{"formula": "AgCo₃Al₄", "sg": "P4/mmm", "xc": "r2SCAN", "bulk elastic modulus [GPa]": 158}
{"formula": "MoSn₂S₄Se₂", "sg": "C2/m", "case": "+2% biaxial strain in the (001) plane", "xc": "rev-vdW-DF2", "atomic volume [Å3/atom]": 22.8}